When a gold substitutional on hafnium in ordered Hf0.5Zr0.5O2 (Pc) (polar orthorhombic phase, Hf and Zr in alternate (001) planes, charge -2, spin 1/2, about C1 symmetry, nucleus: O with 2 Zr at 2.13 to 2.19 Å, 1 Hf at 2.20 Å and 1 Au at 2.22 Å, 2.22 Å from the atom with the most spin) is calculated with r2SCAN on HSE06 geometries, the oxygen-17 quadrupole coupling constant (QCC) is -2.17 MHz and the Voronoi atomic spin population ρ is 0.094 electrons.